DFT results

Formula, Space group, Case, Functional, Result
ordered Ta1.5Nb0.5Co, No. 42, -, r2SCAN, density of states within about 0.2 eV of the Fermi level 0.834 states/eV per atom
ScAuIn, F-43m, -, LAK, density of states within about 0.2 eV of the Fermi level 1.038 states/eV per atom; mean Fermi velocity 2.963 10⁵ m/s
ordered MgSe0.25Te0.75, No. 121, "+1.6% biaxial strain in (001), no Poisson relaxation", evGW@r2SCAN, calculated smallest direct gap 3.901 eV
Pt2CoMn5, No. 139, -, SevenNet-l3i5 (machine-learned potential), transverse speed of sound in a polycrystal 2.479 km/s; elastic Debye temperature 355.9 K
LaPdBi2, P4/nmm, -, r2SCAN, energy of formation -0.81 eV per atom
ZnPdRhMg, No. 216, -, OFR2, energy of formation -0.54 eV per atom
Cu3Nb, No. 139, -, HSE06, density of states within about 0.2 eV of the Fermi level 0.243 states/eV per atom; mean Fermi velocity 5.068 10⁵ m/s
NiIrSi, No. 131, -, GAM, elastic constant C33 396.9 GPa; elastic constant C44 73.44 GPa; Poisson's ratio (Hill average) 0.315; longitudinal speed of sound in a polycrystal 5.399 km/s; transverse speed of sound in a polycrystal 2.808 km/s; elastic Debye temperature 391.6 K